First-principles data

* Si(111) surface with each topmost Si atom capped by a single OH, etch step (*Si)3Si(OH) + HF(g) + HF(g) → (*Si)2SiF(OH) + *SiH + HF(g) (HF breaking the Si-Si back bond, with a second HF as the proton's relay), 1.15 nm² supercell: HSE06-D3(BJ)//r²SCAN+rVV10 (remark: r2SCAN+rVV10 missed its lab check on barriers) activation barrier (from the adsorbed state) 2.28 eV, transition-state energy (relative to the separated reactants) 0.76 eV, reverse barrier (from the adsorbed products) 1.59 eV
* tetragonal rutile stannic oxide, pair made of a Sn monovacancy and a Zr-on-Sn substitution, in the lowest-energy configuration along its migration path: DFT-HSE06 (remark: not checked against measurements) relaxation volume (charge -4, Fermi level at the valence band top) 15.5 Å³, relaxation volume (charge -4, Fermi level at the conduction band bottom) -19.8 Å³
* a Ga dangling bond (backed by three As) near the interface of Al2O3 on In0.5Ga0.5As(110), 1.2 Å into the In0.5Ga0.5As from interface 1, the upper (110) face of In0.5Ga0.5As against Al2O3, total charge 0, reaction: Ga-H → bare Ga + H in a nearby bond: DFT-r2SCAN (remark: one path at one site in one model; the bonds that change differ from those named; an end point may not be fully relaxed; the path dips below its end; only H's modes are counted; not checked against measurements) zero-point correction to the forward barrier (with hydrogen) -0.054 eV, zero-point correction to the forward barrier (with deuterium) -0.038 eV, zero-point correction to the reverse barrier (with hydrogen) -0.057 eV, zero-point correction to the reverse barrier (with deuterium) -0.041 eV, zero-point correction to the reaction energy (with hydrogen) 0.003 eV, zero-point correction to the reaction energy (with deuterium) 0.002 eV
* reaction of HF with Ge(OH)3–OGe(OH)3 (model compound for GeO2) that cleaves the Ge–O linkage in aqueous solution, no further explicit waters, etchant at 1 mol/L, associative path: LC-ωPBE-D3(BJ)/SMD//B3LYP-D4 (remark: this method missed its lab check) Gibbs energy of the reactant complex relative to the separated reactants (25 °C) 0.8 kJ/mol, Gibbs energy of the first transition state relative to the separated reactants (Ge-F forms and H transfer, 25 °C) 56.4 kJ/mol, Gibbs energy of the intermediate relative to the separated reactants (adduct, 25 °C) -6.2 kJ/mol, Gibbs energy of the second transition state relative to the separated reactants (Ge-O breaks and H transfer, 25 °C) 64.6 kJ/mol, Gibbs energy of the product complex relative to the separated reactants (25 °C) -0.7 kJ/mol
* Ir(111) surface with a 1/4 ML (2×2) oxygen overlayer in fcc hollow sites, Cl atom (bonded to Nb; Cl-Nb 2.34 Å) of intact adsorbed NbCl5, surface concentration Γ = 0.98 nm⁻²: PBEsol ΔSCF on r²SCAN+rVV10 geometries (remark: not checked against measurements; partly dissociated, with a bond stretched by over 18%; at best metastable, as a reacted form is lower; a bond of the surface opens) core-level Cl 2p3/2 binding-energy shift (relative to Cl bonded to Nb in gaseous NbCl5, a mean over 5 such atoms, after adding the adsorbate-free surface's work function) -2.69 eV
* wurtzite aluminium nitride in P63mc, #186, pair made of an Al monovacancy and a C-on-N substitution, total magnetic moment 1 μB for q = -1 and 0 μB for q = -2: DFT-r2SCAN (remark: one charge is never the lowest (negative U); from an extrapolated curve; such barriers missed their lab check, and real ones can be far lower) classical capture barrier from the configuration-coordinate curves (hole capture at charge -2) 1.50 eV
* 4H-carborundum in P63mc, #186, pair made of a native C interstitial and a Sc-on-Si substitution, Si k-site, spin moment 1 μB at q = 0, 0 μB at q = -1, not the ground-state structure at q = -1 but a metastable one: HISS + one-dimensional multiphonon theory with HSE06 coupling (remark: such values missed their lab check badly, and real capture can be far faster) direct multiphonon capture cross-section at 300 K (electron capture at charge 0) 1.6e-16 cm²
* an extra Pd atom in amorphous TaC, relaxed from the largest voids, mean over sites: DFT-r2SCAN (remark: this method missed its lab check; a learned potential made the glass; the glass settled further at some sites; some hops end in hardly any well; single hops understate the barrier to diffusion) barrier of the easiest single hop 1.68 eV, solution energy at the easiest hop's saddle (against bulk Pd) 1.28 eV
* Si3H8* → SiH3SiH2SiH2* + H* on Cl-precovered, Si-terminated NbSi2(10-12) (9.1 Cl/nm²), 1.53 nm² surface supercell: r²SCAN+rVV10//rev-vdW-DF2 (remark: the same calculation in rev-vdW-DF2 missed its lab check on clean surfaces' barriers; the surface itself rearranges; the layer rearranges into a lower form than its reference; the layer rearranges into a higher form than its reference, and a lower one may exist; the layer has a lower arrangement that the search missed; the search may have missed a lower arrangement of the layer; may include a further rebuilding of the surface; the barrier may be far too high, as the top wasn't joined to the reactant; getting through the layer probably has a higher barrier; no saddle, as the path falls straight to the products; further bonds break past the saddle) energy of the proposed path's top above the separately adsorbed products 1.48 eV
* C-type yttrium(III) oxide, Ni-on-Y substitution, charge 0, spin 1/2, on the Y site with 6 O at a mean 2.28 Å, about Ci symmetry: DD-PBE0 on HSE06 geometries net spin on all the Ni atoms 1.14 electrons, net spin on all the O atoms -0.15 electrons, net spin on all the Y atoms 0.01 electrons
* aqueous reaction Si(NHSiH3)2(OH)-NHSiH3 + F⁻ + NH4⁺ (Si–N cleavage, silicon nitride cluster model), microsolvated by 3 additional H2O, c(preassociated etchant) = 1 mol/L, competing associative path, not the lowest path found: LC-ωPBE-D3(BJ)/SMD//B3LYP-D4 (remark: this method missed its lab check; ωB97M-V's Si-N barriers are far below those from measured etch rates) Gibbs energy barrier at 25 °C (largest rise from the reactants or any minimum reached first) 52.0 kJ/mol
* interstitial Rh in amorphous Ta2O5, q = +2, cell-to-cell mean: DFT-r2SCAN (remark: not checked against measurements; a learned potential made the glass) barrier to migrate 10 Å from its lowest site 1.75 eV
* Mo(110), with half a layer of O in threefold hollows (2×1), Si atom (in C8H21N2Si; bonded to H and 2 N, and to O of the surface) of reacted SiH2(NHtBu)2 (split into C8H21N2Si (on O) and H (on Mo)), coverage 0.55 per nm²: RPBE ΔSCF on r²SCAN+rVV10 geometries (remark: its lab check passed, but had no case like this; other products may be lower) core-level Si 2p3/2 binding energy (from the Fermi level, calibrated to one measured line) 101.73 eV
* Ru(0001)-(2×2)-O (hcp hollow, 1/4 ML), band of the scissor of CH2 bonded to C and Ru (one mode per cell) at the reacting site after the step Pt(MeCp)Me3 → C9H15Pt* + H* (Pt(MeCp)Me3 dissociates at a C-H bond of the ring's methyl), 1.0 nm² supercell: rev-vdW-DF2 (remark: such values missed their lab check in r2SCAN+rVV10; the product may have lower forms) harmonic wavenumber 1351 cm-1
* uncovered (110) face of tantalum, W atom (in F4W; bonded to 4 F, and to Ta of the surface) of reacted WF6 (split into F4W (on Ta) and 2 × F (on Ta)), surface concentration Γ = 0.81 nm⁻²: r²SCAN on r²SCAN+rVV10 geometries (remark: other products may be lower) Bader charge of W (ground state) 1.28 e, Bader charge of W (with the core hole, counting its charge) 0.94 e, adsorbate's gain of Bader electrons with the core hole (which overstates the charge transfer) 1.23
* amorphous SiO2 with 4.1 OH per nm², band of the twist of CH2 bonded to C and N (mixed with the umbrella of CH3 bonded to C; the higher in wavenumber of 2 such; one mode per cell) at the reacting site after the step O-H* + SiMe3(NEt2) → O-SiMe2(NEt2)* + CH4, 1.5 nm² cell: r²SCAN+rVV10 (remark: such values missed their lab check in r2SCAN+rVV10; one small patch, and a learned potential made the glass; the product may have lower forms) harmonic wavenumber 1381 cm-1
* hafnium orthosilicate in I41/amd, #141, pair made of a Ti-on-Hf substitution and a F-on-O substitution, charge 0, spin 1/2, about Cs symmetry, nucleus: Si with 4 O at 1.63 to 1.64 Å, 3.58 Å from the atom with the most spin: DD-PBE0 on HSE06 geometries net spin on the atom (in its Voronoi cell) 0.001 electrons
* In-Zn-O in the amorphous phase (In:Zn at. ratio 2:1), In atom (bonded to 5 O at 2.07 to 2.30 Å), defect-free, melt-quenched sample 4: DFT-r2SCAN (remark: such values missed their lab check, which had only other elements; a learned potential made the glass) quadrupole coupling C_Q of ¹¹⁵In 102 MHz, field-gradient asymmetry η 0.43
* HF2⁻-induced cleavage of the Si-C bond of SiF3-C2H5 in water (cluster model of an as-deposited or plasma-treated low-k film), associative pathway, 3 additional explicit waters, etchant concentration 1 mol/L: ωB97M-V/SMD//B3LYP-D4 (remark: this method missed its lab check) Gibbs energy barrier at 25 °C (largest rise from the reactants or any minimum reached first) 110.0 kJ/mol, log10 of the Eyring rate per bond in s⁻¹ (25 °C, 1 mol/L of etchant) -6.5, log10 of the second-order Eyring rate constant per bond in L mol⁻¹ s⁻¹ (25 °C, dilute limit) -6.5
* gaseous Mo(EtCp)H2, name: (ethylcyclopentadienyl)dihydridomolybdenum: G0W0@ωB97X-D3(BJ)//ωB97X-D3(BJ) (remark: not checked against measurements) binding energy of occupied level 19 (counted from the highest, with levels of like energy grouped) 17.3 eV, binding energy of occupied level 20 (counted from the highest, with levels of like energy grouped) 18.2 eV, binding energy of occupied level 21 (counted from the highest, with levels of like energy grouped) 18.6 eV, binding energy of occupied level 22 (counted from the highest, with levels of like energy grouped) 20.7 eV, binding energy of occupied level 23 (counted from the highest, with levels of like energy grouped) 22.9 eV, binding energy of occupied level 24 (counted from the highest, with levels of like energy grouped) 25.0 eV
* nickel monogermanide in Pnma, #62, structure type MnP, b < a < c, shear plane (101), shear direction [010], all other σij = 0: DFT-r2SCAN (remark: the structure may change to another form before the highest stress) strain energy (at 21% shear strain) 102.1 meV/atom, strain energy (at 21.4% shear strain) 104.0 meV/atom, strain energy (at 22.8% shear strain) 106.0 meV/atom, strain energy (at 24.5% shear strain) 118.8 meV/atom
* LaAlO3 (amorphous), reaction La-O + HCl → La-Cl + H-O of one molecule with one La-O bond, at a 2.6 Å bond chosen for low product energy, attacked La: 7 O, leaving O: 4 La at 97°, 113° and 126° to the bond: r²SCAN+rVV10 (remark: a learned potential made the glass; other bonds change too; the molecule falls apart with no barrier) zero-point correction to the reaction energy (from the free gas and the empty glass) 0.16 eV
* ZrN(100) from a bare start, with 7.2 N per nm² substituted, each by 2 O, surface unit cell of 0.84 nm²: r²SCAN+rVV10 (remark: a rebuilt layer, which a real surface needn't reach) mean Bader charge before the modification (lifted surface Zr bonded to 3 O of the added atoms) 2.00 e, mean Bader charge after the modification (lifted surface Zr bonded to 3 O of the added atoms) 2.33 e
* GaAlAs2 (space group P-4m2) with 6.25% of the As atoms replaced by C (1.4×10²¹ cm⁻³), ordered alloy phase, periodic dopants in the neutral charge state, lattice vectors of the r2SCAN-relaxed undoped host: DFT-r2SCAN (remark: not checked against measurements) mean linear lattice strain if the cell were freed -1.240 %, lattice strain along c if the cell were freed -1.239 %, lattice strain perpendicular to c if the cell were freed -1.241 %, linear lattice strain per dopant density -9.06 Å³, calculated change in the band gap from the dopants' lattice strain alone 0.119 eV
* gaseous MoO2Et, name: ethyldioxomolybdenum: G0W0@ωB97X-D3(BJ)//ωB97X-D3(BJ) (remark: not checked against measurements) binding energy of occupied level 7 (counted from the highest, with levels of like energy grouped) 12.8 eV, binding energy of occupied level 8 (counted from the highest, with levels of like energy grouped) 13.3 eV, binding energy of occupied level 9 (counted from the highest, with levels of like energy grouped) 13.8 eV, binding energy of occupied level 10 (counted from the highest, with levels of like energy grouped) 14.0 eV, binding energy of occupied level 11 (counted from the highest, with levels of like energy grouped) 15.0 eV, binding energy of occupied level 12 (counted from the highest, with levels of like energy grouped) 16.5 eV
* tantalum heminitride in P-3m1, #164, freestanding [10-10]-oriented nanowire, 0.62 nm in diameter,, Ta8N4 per period, 12 atoms in total: DFT-r2SCAN (remark: this method missed its lab check on elements' work functions; magnetic here, unlike the bulk, perhaps spuriously) work function 3.72 eV
* beta-Si3N4 (0001) (clean surface), F atom (bonded to C; one of 6 alike) of intact adsorbed hexafluoroacetylacetone (enol), surface concentration Γ = 0.67 nm⁻²: HSE06 ΔSCF on r²SCAN+rVV10 geometries (remark: its lab check passed, but had no case like this; the surface is metastable, as it has a lower form; at best metastable, as a reacted form is lower) core-level F 1s binding energy (from the vacuum level of the adsorbate-free surface, calibrated to one measured line) 693.51 eV
* chlorine-passivated (2×1) reconstruction of the germanium (001) surface, outside the reaction site, reaction BCl3(g) → BCl2* + Cl* (dissociative adsorption) at the two atoms of one dimer (bare Ge and bare Ge), surface cell area 2.56 nm²: transition-state theory on r²SCAN+rVV10 (remark: this method missed its lab check on barriers; a barrierless path may exist) log10 of the rate of crossing the barrier in s⁻¹ (from the gas at 1 Torr, per free site, 300 °C) 4.5, log10 of the rate of crossing the barrier in s⁻¹ (from the gas at 1 Torr, per free site, 400 °C) 4.1, log10 of the rate of crossing the barrier in s⁻¹ (from the gas at 1 Torr, per free site, 500 °C) 3.8, log10 of the rate constant of crossing the barrier in s⁻¹ (from the adsorbed state, 300 °C) 10.9, log10 of the rate constant of crossing the barrier in s⁻¹ (from the adsorbed state, 400 °C) 11.0, log10 of the rate constant of crossing the barrier in s⁻¹ (from the adsorbed state, 500 °C) 11.1
* amorphous In-Ga-Zn oxide (In:Ga:Zn = 1:4:1), O atom (bonded to 2 In and 1 Zn; to 2 In, 1 Ga and 1 Zn without the defect; 2.87 Å from the defect) at an O vacancy (charge +2; the missing O was bonded to 2 Ga and 2 Zn; nearest metals Ga at 2.0 Å, Zn at 2.4 Å, Ga at 2.8 Å, Zn at 2.9 Å and Zn at 3.3 Å): DFT-r2SCAN (remark: not checked against measurements; a learned potential made the glass; without the cell's charged background, about 0.2 eV higher per unit of positive charge; with the core hole its sign may differ) initial-state O 1s binding-energy shift (relative to its element's mean in the defect-free film) -0.70 eV, initial-state O 1s binding-energy shift (relative to the same atom without the defect) -0.19 eV
* hydroxylated monoclinic HfO2(-111), with 2.3 terminal OH and 2.3 bridging OH per nm², band of the antisymmetric C-H stretch of CH3 bonded to S (2 modes per cell) at the reacting site after the step OH* + MeSO3H → O3SMe* + H2O, 1.3 nm² cell: rev-vdW-DF2 (remark: the product may have lower forms) mean length of the stretching bonds 1.098 Å
* quartz-type germanium oxide, pair made of a Hf-on-Ge substitution and a F-on-O substitution, charge 0, spin 1/2, about C1 symmetry, nucleus: F with 1 Hf at 1.97 Å, part of the defect, 2.41 Å from the atom with the most spin: DFT-HSE06 (remark: this charge is never the stable one) net spin on the atom (in its Voronoi cell) 0.110 electrons, net s spin on the atom (in its PAW sphere) 0.005 electrons, net p spin on the atom (in its PAW sphere) 0.073 electrons
* bare CoSi2(111), ending in a Si-Co-Si trilayer, ordered monolayer of the amine C4H11N (R-NH2 → RNH2*, R = butyl): BEEF-vdW on rev-vdW-DF2 geometries (remark: not checked against measurements; a small difference, which magnifies errors; at one density or more, not every molecule is bonded to the surface) reaction energy per added molecule (on going from 3.28 to 4.10 per nm², negative if favourable) -0.5 eV, reaction energy per added molecule (on going from 4.10 to 5.47 per nm², negative if favourable) 0.7 eV